1. amorphous Si3N4 with 4.3 NH2 and 4.3 NH per nm², aniline adsorbed, 1.16 nm² cell: r²SCAN+rVV10 (remark: not checked against measurements; one patch of a glass that a learned potential made; the reference surface relaxed to a lower form; the slab has a lower form) non-dissociative adsorption energy (negative if bound) -0.89 eV
2. reaction Ni(dmap)2(g) + 1/2 Si2H6(g) → NiSi(s) + 2 CH3N(CH3)CH2C(CH3)O(g) + 5/2 H2(g), dmap: 1-dimethylamino-2-propoxide: rev-vdW-DF2 (remark: this method missed its lab check, putting depositions too far uphill) reaction energy without zero-point or thermal corrections -0.24 eV, reaction free energy ΔG(T = 200 °C, pi = 1 bar for each gas) -2.97 eV, reaction free energy ΔG(T = 300 °C, pi = 1 bar for each gas) -3.46 eV, reaction free energy ΔG(T = 400 °C, pi = 1 bar for each gas) -3.95 eV